First-principles data

monoclinic Cs3La2NpSe6 [C2/m], 237Np Mössbauer spectroscopy by r2SCAN+rVV10 => δ(Np) relative to NpAl2 24 mm/s
monoclinic Ce2NpZrN6 [P2_1/c], 237Np Mössbauer spectroscopy by r²SCAN => δ(Np) relative to NpAl2 -57 mm/s
monoclinic Cs3NpO2Cl4 [C2/c], 237Np Mössbauer spectroscopy by r²SCAN => δ(Np) relative to NpAl2 -20 mm/s
monoclinic ordered Cs0.5Rb1.5NpTe3 [C2/m], 237Np Mössbauer spectroscopy by r2SCAN+rVV10 => δ(Np) relative to NpAl2 9 mm/s